{"compound": "a-Si3N4 surface bearing 4.3 NH2 groups and 4.3 NH groups per nm²", "system": "reaction N-H* + HfCp2Me2 → N-Hf(C5H5)2Me* + CH4 (HfCp2Me2 = bis(cyclopentadienyl)dimethylhafnium) at a full inhibitor layer of acetic acid (bound by AcOH + NH2* → C2H3O2* + NH3; 4.3 per nm²), less one molecule per cell,, A = 1.16 nm² per cell", "method": "r2SCAN+rVV10", "remark": "one patch of a glass that a learned potential made; the slab has a lower form", "Bader charge on the reacting N atom in the transition state [e]": -2.13, "Bader charge on the reacting H atom in the transition state [e]": 0.35, "Bader charge on the reacting Hf atom in the transition state [e]": 2.20, "Bader charge on the reacting C atom in the transition state [e]": -0.46}
{"compound": "an O vacancy near the interface of amorphous HfO2 on amorphous In3GaZn2O8", "system": "0.5 Å into the amorphous In3GaZn2O8 from interface 1, total charge +1, reaction: H in the O vacancy → the vacancy + H on a nearby anion", "method": "HISS", "remark": "one path at one site in one model; the products have a lower arrangement; not checked against measurements", "Ea,rev [eV]": 1.40, "EFS − EIS [eV]": 0.16}
{"compound": "Si/Ti-terminated Ti5Si3(0001) with adsorbed TiF2", "method": "rev-vdW-DF2", "remark": "the program warned about an electronic state", "q_Bader(ads) [e]": -0.17, "adsorption-induced work function change at a coverage of one adsorbate per 1.44 nm² [eV]": -0.08, "maximum harmonic vibrational wavenumber of the adsorbate [cm⁻¹]": 469}
{"compound": "oxidative attack of H2O2 on the Ge–Si bond of the Ge(OH)2F–SiH3 cluster model of SiGe in water", "system": "3 additional explicit water molecules, 1 M etchant, stepwise oxidation", "method": "r2SCAN-D4/SMD//B3LYP-D4", "remark": "this method missed its lab check; in ωB97M-V/SMD it lies below a neighboring minimum, so is no barrier from that side", "Gibbs free energy change at 25 °C from the isolated reactants to the third transition state (transfer of hydrogen) [kJ mol⁻¹]": -28.6}